First-principles data

With HSE, we obtain for HfTiFe2Ir2Ga2 (space group P-4m2) a lattice parameter a of 4.273 angstrom, a c lattice constant of 6.061 angstrom, a mass density of 12.93 g/cm³, an average nearest-neighbor distance of 2.604 angstrom and a mean interatomic distance between hafnium and its 8 nearest neighbouring atoms of 2.651 angstrom.
Calculations on the (110) surface of Zr2NbIn (space group P4/mmm) (7.5 Å film) with PET-OMAD-S (machine-learned potential) yield a specific surface energy of 1.63 J m-2.
With GGA-PBEsol, we obtain for the scandium aluminum silicide ScAl2Si2 (space group P-3m1, no. 164) a bulk modulus B of 86 GPa.
With optB88-vdW, we obtain for Zr_Y⁰ in yttrium zirconium nitride Y4ZrN5 (space group I4/m, no. 87) (30-atom cell, from the pure elements) (remark: doubtful: it includes the strain energy of another functional's geometry) a formation enthalpy of 0.14 eV.
Calculations on intermetallic Mg3ZrPt2 (space group Pmc21, no. 26) with r²SCAN+SOC yield a D(E) averaged from about 0.4 eV below to about 0.4 eV above EF of 0.475 states/eV per atom.
With r²SCAN, we obtain for a (001)-oriented intermetallic Ti4NiAl7 surface (space group Immm, no. 71) (6.0 Å film) an average nearest-neighbor distance of 2.677 angstrom, a height difference between the highest and lowest nuclei in the film of 3.954 angstrom and a shortest interatomic distance of 2.648 angstrom.
With HSE12, we obtain for the (110) surface of CaBiO2I (space group Cmcm) (15.7 Å film) an ionization potential (IP) of 6.21 eV.
With MACE-MPA-0 (machine-learned potential), we obtain for intermetallic GdY2Zn6Al6 (space group Fmmm, no. 69) a Hill-averaged shear modulus GH of 50.90 GPa, a Hill-averaged Young's modulus of 127.2 GPa, a frequency of the highest optical mode at Γ in the computed cell of 280.2 cm-1, a mixing energy relative to YZn2Al2 and GdZn2Al2 in the I4/mmm structure of 0.172 meV/atom, a Poisson's ratio νH in the Hill approximation of 0.250 and a polycrystalline longitudinal sound velocity of 5.386 km/s.
With r²SCAN, we obtain for intermetallic TaMoWAl (space group I4/mmm, no. 139) a polycrystalline transverse sound velocity of 2.236 km/s and a Debye temperature derived from elastic moduli of 296.2 K.
Calculations on the lithium ruthenium bismuth oxide LiRuBi2O6 (space group P21/c, no. 14) with r²SCAN+rVV10 (remark: not the ground state) yield a largest atomic spin magnetic moment of 1.668 Bohr magnetons.
Calculations on the (100) surface of SrMg2Zn2 (space group I4/mmm) (13.3 Å film) with r²SCAN yield a D(E) averaged from about 0.2 eV below to about 0.2 eV above EF of 0.599 states/eV per atom.
With PBEsol+DMFT, we obtain for a sheet of VTeSe4 (space group C2/m) (1 layer) a maximum dynamically screened moment of a d shell in the paramagnetic state of 1.439 Bohr magnetons, a largest instantaneous d-shell magnetic moment of 2.176 Bohr magnetons and a quasiparticle mass renormalisation of 2.468.
With HSE, we obtain for a neutral As-on-Ga antisite (next to 1 As and 3 Sb) in InGa4As2Sb3 (space group Cm) (30-atom cell) a computed energy gap between occupied and unoccupied states of 0.178 eV.
With MS0, we obtain for the (101) surface plane of chromium ruthenium silicide CrRu5Si4 (space group P4/mmm, no. 123) (8.5 Å film) (remark: not the ground state; doubtful) a magnetic moment per atom of 0.26 μ_B/atom.
With PET-OMat-S (machine-learned potential), we obtain for ordered Ta0.75Nb2.25Cr (space group Pm-3m, no. 221) a mean atomic volume of 16.7 Å³/atom.
Calculations on a (101)-oriented intermetallic Ba5Mg4In4 surface (space group C2/m, no. 12) (9.4 Å film) with r²SCAN+SOC (remark: doubtful: the cells may differ in a second way, such as a distortion that only some of them made, so their differences needn't come from the stated change) yield a D(E) averaged from about 0.2 eV below to about 0.2 eV above EF of 0.592 states/eV per atom.
With r²SCAN+SOC, we obtain for P_N in Hf6NO (space group R-3, no. 148) (1 in 4) a D(E) averaged from about 0.4 eV below to about 0.4 eV above EF of 0.456 states/eV per atom.
With r²SCAN+rVV10, we obtain for a (100)-oriented Sr2Ca2SbBiO surface (space group I4mm, no. 107) (4.8 Å film) an electron affinity (EA) of 2.43 eV.
With SevenNet-l3i5 (machine-learned potential), we obtain for Au_Si in 2H-Si (1 in 48) a substitution energy of 0.45 eV.
Calculations on a (10-11)-oriented InGeBr3 surface (space group R-3, no. 148) (12.2 Å film) with GGA-PBEsol yield an average nearest-neighbor distance of 2.725 angstrom, a height difference between the highest and lowest nuclei in the film of 10.56 angstrom and a shortest interatomic distance of 2.493 angstrom.
Calculations on Mg_Sc (site 3 of 3) in scandium indium aluminum nitride Sc3InAl3N7 (space group Cm, no. 8) (1 in 9) with r²SCAN yield a lattice parameter a of 9.590 angstrom, a lattice parameter b of 4.405 angstrom, a c lattice constant of 6.850 angstrom, an average bond length at the dopant site (6 nearest neighbors) of 2.241 angstrom and a ΔV_atom/V_atom of -0.554 %.
Calculations on a (100)-oriented FeSO4 surface (space group Pmn21, no. 31) (8.9 Å film) with GGA-PBEsol (remark: not the ground state; doubtful: the gap is so narrow that the bands may be crossed or inverted) yield a computed E_gap of 0.10 eV.
Calculations on Sr3Mg2 (space group P4/mmm) with AM05 yield a softest optical mode frequency at q = 0 (negative if unstable) of 40.25 cm-1.
With vdW-DF-cx, we obtain for a (010)-oriented AgGe2As3 surface (space group Cc, no. 9) (12.2 Å film) an ionization potential (IP) of 4.73 eV.
With HSE, we obtain for the (10-10) surface of Sc3RhNi2Sn3 (space group P-62m) (12.6 Å film) a computed E_gap of 0.00 eV.
Calculations on the (010) surface plane of hafnium ruthenium silicide HfRuSi (space group Pnma, no. 62) (8.1 Å film) with vdW-DF-cx yield a vacuum work function of 4.60 eV.
Calculations on the (100) surface plane of iridium platinum boride IrPt2B2 (space group C2/m, no. 12) (12.1 Å film) with optB86b-vdW (remark: doubtful: it includes the strain energy of another functional's geometry) yield a specific surface energy of 2.11 J m-2.
Calculations on intermetallic Cr3Au5 (space group Cmmm, no. 65) with HSE (remark: not the ground state) yield a D(E) averaged from about 0.4 eV below to about 0.4 eV above EF of 0.283 states/eV per atom, a near-EF spin polarization of 4.23 % and a largest atomic spin magnetic moment of 4.176 Bohr magnetons.
With r²SCAN, we obtain for Y2RhGa3 (space group P63/mmc) a ΔHf of -0.81 eV atom⁻¹.
With GGA-PBEsol, we obtain for the barium strontium oxide Ba2SrO3 (space group Immm, no. 71) a bulk modulus B of 81 GPa.
With optB88-vdW, we obtain for La_Y in yttrium aluminum oxide YAlO3 (space group Pnma, no. 62) (1 in 8) (remark: doubtful: it includes the strain energy of another functional's geometry) a substitution energy of 0.58 eV.
Calculations on the (001) surface plane of titanium oxide TiO2 (space group Pnma, no. 62) (13.6 Å film) with GGA-PBEsol yield an electron affinity (EA) of 3.97 eV. In the lab, TiO2 (rutile, P42/mnm) shows an electron affinity of 4 eV (single crystal, vacuum-reduced n-type, derived using Au work function 4.9 eV, Au Schottky barrier height).